Calculated properties

Within r²SCAN, rhombohedral CaO3Si (No. 167) (in the CaCO3 lattice) is found to have an average nearest-neighbour interatomic distance of 1.690 angstrom and an average distance from the Si site to its 3 nearest neighbors of 1.553 angstrom. rhombohedral HgSeTeZn (No. 160) (in the CdHgSeTe lattice) was studied in GGA-PBEsol, where its average nearest-neighbour interatomic distance equals 2.688 angstrom and its average distance from the Zn site to its 4 nearest neighbors equals 2.679 angstrom. tetragonal CN2VZr2 (No. 107) (in the HfZr2CN2 lattice) was studied in GGA-PBEsol, where its average nearest-neighbour interatomic distance equals 2.198 angstrom and its average distance from the V site to its 6 nearest neighbors equals 2.260 angstrom. Within GGA-PBEsol, rhombohedral AlBP2 (No. 160) (+1.6% [0001] uniaxial strain, lateral dimensions fixed) is found to have an average nearest-neighbour interatomic distance of 2.088 angstrom, a distance from boron to the closest atom in its first coordination shell of 1.983 angstrom and a longest center-to-vertex distance in the B coordination polyhedron of 2.116 angstrom. InScAl2N4 (R-3m) (on the lattice of YScAl2N4) was studied in GGA-PBEsol, where its average nearest-neighbour interatomic distance equals 2.155 angstrom and its average distance from the In site to its 6 nearest neighbors equals 2.306 angstrom. AlAs (-3.6% [110] uniaxial strain, lateral dimensions fixed) was studied in GGA-PBEsol, where its average nearest-neighbour interatomic distance equals 2.423 angstrom, its distance from arsenic to the closest atom in its first coordination shell equals 2.423 angstrom and its longest center-to-vertex distance in the As coordination polyhedron equals 2.442 angstrom. Within GGA-PBEsol, MgZnTe2 (P-4m2) (-4.5% biaxial strain in the (001) plane, other dimensions held) is found to have an average nearest-neighbour interatomic distance of 2.600 angstrom, a distance from magnesium to the closest atom in its first coordination shell of 2.687 angstrom and a longest center-to-vertex distance in the Mg coordination polyhedron of 2.687 angstrom. hexagonal C2V (No. 191) (in the VB2 lattice) was studied in GGA-PBEsol, where its average nearest-neighbour interatomic distance equals 1.907 angstrom and its average distance from the C site to its 3 nearest neighbors equals 1.721 angstrom. Within GGA-PBEsol, trigonal BV2 (No. 164) (in the CV2 lattice) is found to have an average nearest-neighbour interatomic distance of 2.062 angstrom and an average distance from the B site to its 6 nearest neighbors of 2.062 angstrom. Within GGA-PBEsol, tetragonal InZr (No. 129) (in the ZrAg lattice) is found to have an average nearest-neighbour interatomic distance of 2.896 angstrom and an average distance from the In site to its 14 nearest neighbors of 3.140 angstrom. cubic GePtZr (No. 216) (-3% [110] uniaxial strain, lateral dimensions fixed) was studied in GGA-PBEsol, where its average nearest-neighbour interatomic distance equals 2.613 angstrom, its distance from germanium to the closest atom in its first coordination shell equals 2.610 angstrom and its longest center-to-vertex distance in the Ge coordination polyhedron equals 2.649 angstrom. Hf2Pd (I4/mmm) (on the lattice of Hf2Cu) was studied in GGA-PBEsol, where its average nearest-neighbour interatomic distance equals 2.821 angstrom and its average distance from the Pd site to its 12 nearest neighbors equals 2.927 angstrom. Within GGA-PBEsol, tetragonal O4PSc (No. 141) (in the YPO4 lattice) is found to have an average nearest-neighbour interatomic distance of 1.692 angstrom and an average distance from the Sc site to its 8 nearest neighbors of 2.307 angstrom. Within GGA-PBEsol, rock-salt FNa (No. 225) (+2% [111] uniaxial strain, lateral dimensions fixed) is found to have an average nearest-neighbour interatomic distance of 2.338 angstrom, a distance from sodium to the closest atom in its first coordination shell of 2.338 angstrom and a longest center-to-vertex distance in the Na coordination polyhedron of 2.338 angstrom. Within GGA-PBEsol, rhombohedral AsB2Sb (No. 160) (+3% [0001] uniaxial strain, lateral dimensions fixed) is found to have an average nearest-neighbour interatomic distance of 2.143 angstrom, a distance from antimony to the closest atom in its first coordination shell of 2.216 angstrom and a longest center-to-vertex distance in the Sb coordination polyhedron of 2.329 angstrom. NbC (P-6m2) (on the lattice of WC) was studied in GGA-PBEsol, where its average nearest-neighbour interatomic distance equals 2.191 angstrom and its average distance from the Nb site to its 6 nearest neighbors equals 2.191 angstrom. Within GGA-PBEsol, trigonal AgCuGe2 (No. 164) (in the AgCuSn2 lattice) is found to have an average nearest-neighbour interatomic distance of 2.618 angstrom and an average distance from the Ge site to its 6 nearest neighbors of 2.787 angstrom. Mg2Si (Fm-3m) (+1% biaxial strain in the (110) plane, other dimensions held) was studied in r²SCAN, where its average nearest-neighbour interatomic distance equals 2.750 angstrom, its distance from magnesium to the closest atom in its first coordination shell equals 2.750 angstrom and its longest center-to-vertex distance in the Mg coordination polyhedron equals 2.766 angstrom. Within GGA-PBEsol, trigonal CaGaHSi (No. 156) ((0001) in-plane biaxial strain of +3%, no out-of-plane cell relaxation) (remark: doubtful) is found to have an average nearest-neighbour interatomic distance of 2.100 angstrom. wurtzite TeZn (No. 186) ((0001) in-plane biaxial strain of -3.6%, no out-of-plane cell relaxation) was studied in GGA-PBEsol, where its average nearest-neighbour interatomic distance equals 2.562 angstrom, its distance from tellurium to the closest atom in its first coordination shell equals 2.562 angstrom and its longest center-to-vertex distance in the Te coordination polyhedron equals 2.580 angstrom. tetragonal MgO2Zn (No. 123) ((001) in-plane biaxial strain of +2.4%, no out-of-plane cell relaxation) was studied in GGA-PBEsol, where its average nearest-neighbour interatomic distance equals 2.118 angstrom, its distance from magnesium to the closest atom in its first coordination shell equals 2.118 angstrom and its longest center-to-vertex distance in the Mg coordination polyhedron equals 2.174 angstrom. trigonal Al2LaSb2 (No. 164) (in the LaAl2Ge2 lattice) was studied in r²SCAN, where its average nearest-neighbour interatomic distance equals 2.655 angstrom and its average distance from the Sb site to its 4 nearest neighbors equals 2.564 angstrom. Within GGA-PBEsol, L12 Ni3Ge (Pm-3m) (on the lattice of Ni3Si) is found to have an average nearest-neighbour interatomic distance of 2.448 angstrom and an average distance from the Ge site to its 12 nearest neighbors of 2.448 angstrom. Within GGA-PBEsol, delafossite CuGaO2 (R-3m) (+2% biaxial strain in the (0001) plane, other dimensions held) is found to have an average nearest-neighbour interatomic distance of 1.896 angstrom, a distance from oxygen to the closest atom in its first coordination shell of 1.855 angstrom and a longest center-to-vertex distance in the O coordination polyhedron of 2.018 angstrom. quartz (O2Si) (No. 152) ((0001) in-plane biaxial strain of +1%, no out-of-plane cell relaxation) was studied in GGA-PBEsol, where its average nearest-neighbour interatomic distance equals 1.621 angstrom, its distance from oxygen to the closest atom in its first coordination shell equals 1.621 angstrom and its longest center-to-vertex distance in the O coordination polyhedron equals 1.624 angstrom. cubic diamond (C) ((001) in-plane biaxial strain of +1.6%, no out-of-plane cell relaxation) was studied in GGA-PBEsol, where its average nearest-neighbour interatomic distance equals 1.557 angstrom, its distance from carbon to the closest atom in its first coordination shell equals 1.557 angstrom and its longest center-to-vertex distance in the C coordination polyhedron equals 1.557 angstrom. tetragonal GeO2 ((001) in-plane biaxial strain of +1.5%, no out-of-plane cell relaxation) was studied in GGA-PBEsol, where its average nearest-neighbour interatomic distance equals 1.891 angstrom, its distance from germanium to the closest atom in its first coordination shell equals 1.891 angstrom and its longest center-to-vertex distance in the Ge coordination polyhedron equals 1.957 angstrom. Within r²SCAN, rock-salt BrNa (No. 225) ((110) in-plane biaxial strain of -1.5%, no out-of-plane cell relaxation) is found to have an average nearest-neighbour interatomic distance of 2.921 angstrom, a distance from bromine to the closest atom in its first coordination shell of 2.921 angstrom and a longest center-to-vertex distance in the Br coordination polyhedron of 2.944 angstrom. Within GGA-PBEsol, trigonal Nb2W (No. 164) (in the WMo2 lattice) is found to have an average nearest-neighbour interatomic distance of 2.710 angstrom and an average distance from the Nb site to its 8 nearest neighbors of 2.715 angstrom. Within GGA-PBEsol, GaP ((001) in-plane biaxial strain of +1.5%, no out-of-plane cell relaxation) is found to have an average nearest-neighbour interatomic distance of 2.379 angstrom, a distance from phosphorus to the closest atom in its first coordination shell of 2.379 angstrom and a longest center-to-vertex distance in the P coordination polyhedron of 2.379 angstrom. Within GGA-PBEsol, trigonal Mg2Sb2Sr (No. 164) ((0001) in-plane biaxial strain of +2%, no out-of-plane cell relaxation) is found to have an average nearest-neighbour interatomic distance of 3.008 angstrom, a distance from strontium to the closest atom in its first coordination shell of 3.401 angstrom and a longest center-to-vertex distance in the Sr coordination polyhedron of 3.401 angstrom. Within GGA-PBEsol, hcp Hf (No. 194) (shear strain of +1.5% between the [0001] and [11-20] directions) is found to have an average nearest-neighbour interatomic distance of 3.075 angstrom, a distance from hafnium to the closest atom in its first coordination shell of 3.075 angstrom and a longest center-to-vertex distance in the Hf coordination polyhedron of 3.160 angstrom.